Computed values

CuCl2 (Pnnm) by DFT (LDA) -> magnetization M 0.16 μ_B/atom
CoCu (P63/mmc), -0.8% uniaxial strain along [1-100] by DFT (PBE) -> magnetization M 0.77 μ_B/atom